First-principles data

| Formula | Symmetry | System | Functional | Remark | Work function [eV] | measured |
|---|---|---|---|---|---|---|
| Pd2Ni | - | (001) film, about 12 Å thick ({110} on the underlying cubic axes), with Cu for the outermost Pd | HSE06 hybrid DFT | - | 4.33 | - |
| Ti2ZnAl | P4/mmm | (110) surface, 9.9 Å film | GGA-PBEsol | - | 4.05 | - |
| CrPd3Cu3(0001) | P63/m, #176 | 11.0-Å-thick slab | HSE06 hybrid DFT | not the ground state; doubtful: the cells may be in different spin or electronic states, so their differences needn't come from the stated change | 4.75 | - |
| Zr3PtPd2Al3(10-10) | P-62m, #189 | 11.9-Å-thick slab | WC | - | 3.27 | - |
| VMo3 | - | (010) film, thickness ≈ 9 Å, indexed as {110} in the underlying cubic cell | HSE06 hybrid DFT | - | 4.66 | - |
| Mn3Fe(0001) | P63/mmc, #194 | 11.7-Å-thick slab | r2SCAN meta-GGA | - | 5.02 | - |
| iron(111) | Fm-3m, #225 | 11.8-Å-thick slab | GGA-PBEsol | doubtful | 5.29 | Fe (bcc, Im-3m): work function 4.81 eV (single crystal, (111) face, photoemission) |
| In3Te(110) | P4/mmm, #123 | 8.3-Å-thick slab | HSE03 | - | 4.28 | - |